Simulation summary

amorphous InGaZnO_x (In/Ga/Zn molar ratio 1/1/2), O vacancy holding one H (charge 0; as H on metal; the missing O was bonded to 2 Ga and 1 Zn; nearest metals Ga at 1.5 Å, Zn at 2.0 Å, In at 3.0 Å, Zn at 3.2 Å and Zn at 3.3 Å)
functional: LAK on r²SCAN geometries
remark: not checked against measurements; a learned potential made the glass; this form is never the stable one in HSE06
standard deviation of the complete electron paramagnetic resonance line shape from hyperfine coupling to indium, gallium and hydrogen nuclei: 140.3 mT
standard deviation of the full EPR spectrum due to In, Ga and H hyperfine splittings excluding the largest-contributing nucleus: 10.2 mT
PR_spin (fraction of cell, ≈160 atoms): 0.028

low-density amorphous structure of InGaZnO₄ at 5.24 grams per cubic centimetre, O vacancy holding one H (charge 0; as H on metal; the missing O was bonded to 1 In, 1 Ga and 1 Zn; nearest metals In at 1.5 Å, Ga at 1.8 Å, Zn at 2.2 Å, Zn at 3.4 Å and Zn at 3.5 Å)
functional: LAK on r²SCAN geometries
remark: not checked against measurements; a learned potential made the glass; this form is never the stable one in HSE06
standard deviation of the complete electron paramagnetic resonance line shape from hyperfine coupling to indium, gallium and hydrogen nuclei: 92.3 mT
standard deviation of the full EPR spectrum due to In, Ga and H hyperfine splittings excluding the largest-contributing nucleus: 61.4 mT
PR_spin (fraction of cell, ≈170 atoms): 0.049